Compound & Symmetry & Case & Functional & Remark & Result & experiment \\
\hline
tetragonal ordered In$_{0.25}$Ga$_{0.75}$ & I4/mmm, tetragonal & (1 0 0) face, 8.1 Å thin film & optB88-vdW & doubtful: it includes the strain energy of another functional's geometry & surface energy 0.47 J/m² & - \\
tetragonal Ag$_{2}$HgI$_{4}$ & I$\bar{4}$2m, tetragonal & (1 0 1) face, 22.6 Å thin film & PBEsol & - & electron affinity 4.46 eV & - \\
famatinite-type InGa3P4 & I-42m & Ge substituting for In, 1 in 4 & PBEsol & - & substitution energy 1.03 eV & - \\
Cd6S4SeTe & P3m1 & neutral Cd vacancy (site 4 of 6), 36-atom cell & HSE06 & - & calculated widest gap near the Fermi level 0.969 eV; calculated gap between filled and empty levels 0.000 eV & - \\
orthorhombic Ba$_{2}$Ga$_{3}$Si & Fmmm, orthorhombic & neutral Ga vacancy (site 1 of 2), relative to the pure elements, supercell of 24 atoms & LDA & doubtful: it includes the strain energy of another functional's geometry & defect formation energy 1.94 eV & - \\
Hf3Te2 & I4/mmm & Mn substituting for Hf (10-fold site), 1 in 15 & rev-vdW-DF2 & - & density of states within about 0.4 eV of the Fermi level 0.591 states/eV per atom; spin polarisation near the Fermi level 5.62 %; net spin moment of the cell 0.988 μB; largest spin moment on one atom 1.949 μB & - \\
tetragonal ordered Mg$_{0.25}$Cd$_{0.75}$S & P$\bar{4}$m2, tetragonal & Be incorporated on the Mg sublattice, site fraction 1/4 & r²SCAN & - & lattice constant a 4.086 Å; lattice constant c 11.52 Å; mean distance from the doped site to its 4 nearest neighbours 2.180 Å; change in volume per atom -2.629 % & - \\
monoclinic Ca$_{3}$Hf$_{2}$TaN$_{6}$ & C2/m, monoclinic & Sn incorporated on the Hf sublattice, site fraction 1/6 & OFR2 & doubtful: it includes the strain energy of another functional's geometry & substitution energy 5.46 eV & - \\
orthorhombic CdTe & Pbca, orthorhombic & (0 1 0) face, 13.8 Å thin film & PBEsol & - & electron affinity 3.95 eV & CdTe (zinc blende, F-43m): electron affinity 4.28 eV (300 K) \\
orthorhombic La$_{2}$OSe$_{2}$ & Cmc2$_{1}$, orthorhombic & - & HSE06 & - & calculated smallest direct gap 3.003 eV & - \\
orthorhombic EuH$_{2}$ & Pnma, orthorhombic & (0 1 0) face, 7.3 Å thin film & r²SCAN & - & largest spin moment on one atom 6.586 μB & - \\
tetragonal uranium iron silicide UFe₅Si₃ & P4/mmm & In substitutional on Si (8-fold site), 1 in 12 & PBEsol & doubtful & density of states within about 0.4 eV of the Fermi level 1.059 states/eV per atom; spin polarisation near the Fermi level -31.74 %; net spin moment of the cell 12.74 μB; largest spin moment on one atom 2.364 μB & - \\
tetragonal CaPd$_{6}$Bi & P4/mmm, tetragonal & Eu incorporated on the Ca sublattice, site fraction 1/4 & HSE06 & - & density of states within about 0.4 eV of the Fermi level 0.354 states/eV per atom; spin polarisation near the Fermi level 26.43 %; net spin moment of the cell 6.901 μB; largest spin moment on one atom 6.837 μB & - \\
rhombohedral Ti$_{6}$NbMoC$_{4}$ & R3m, rhombohedral & neutral Ti vacancy (site 2 of 2), supercell of 24 atoms & r2SCAN+SOC & - & density of states within about 0.4 eV of the Fermi level 0.608 states/eV per atom & - \\
monoclinic Sc$_{2}$AlNbO$_{7}$ & Cm, monoclinic & neutral O vacancy (site 4 of 5), supercell of 33 atoms & DSH & doubtful & calculated widest gap near the Fermi level 3.963 eV & - \\
tetragonal Zr$_{4}$NO & I4$_{1}$md, tetragonal & - & PBEsol & - & volume 15.6 Å³ per atom & - \\
perovskite SrIrO$_{3}$ & - & (0 0 1) face, 11.0 Å thin film & MS1 & - & electron affinity 4.92 eV & - \\
trigonal NbMo$_{3}$SSe$_{7}$ & P3m1, trigonal & Sb incorporated on the S sublattice, site fraction 1/4 & r2SCAN+rVV10+SOC & doubtful: it includes the strain energy of another functional's geometry & substitution energy 2.21 eV & - \\
rhombohedral Ba$_{8}$RhAu$_{4}$ & R$\bar{3}$m, rhombohedral & Pt incorporated on the Au sublattice (site 1 of 2), site fraction 1/8 & r2SCAN+SOC & doubtful: it includes the strain energy of another functional's geometry & substitution energy 0.20 eV & - \\
W2TiVO8 & Imm2 & neutral O vacancy (site 2 of 4), 36-atom cell & PBEsol & doubtful: the cell isn't fully relaxed & density of states within about 0.4 eV of the Fermi level 0.446 states/eV per atom; spin polarisation near the Fermi level 16.18 %; net spin moment of the cell 1.226 μB; largest spin moment on one atom 0.918 μB & - \\
Zn2Ga3Al3 & Immm & (010) surface, 9.9 Å film & r²SCAN & - & surface energy 0.79 J/m² & - \\
HgSe & - & two-dimensional crystal & HSE06 & - & electron affinity 3.81 eV & - \\
orthorhombic Mg$_{4}$NiRhCo$_{2}$Sb$_{4}$ & I222, orthorhombic & - & MACE-MPA-0 (machine-learned potential) & - & shear modulus (Hill average) 24.56 GPa; Young's modulus (Hill average) 65.82 GPa; highest zone-centre vibration of the computed cell 245.2 cm⁻¹; energy of mixing from Mg2RhCoSb2 and Mg2NiCoSb2 in the Ibam structure 7.039 meV/atom; Poisson's ratio (Hill average) 0.340; longitudinal speed of sound in a polycrystal 3.996 km/s & - \\
BaVS3 & - & (110) film, about 11 Å thick, with Te for the outermost S & HSE06 & doubtful & electron affinity 4.08 eV & - \\